{"compound": "monoclinic Cr1 Pd2 Te6", "space_group": "C2/m, monoclinic", "method": "r²SCAN+rVV10", "D(E_F) [per eV per atom]": 0.32}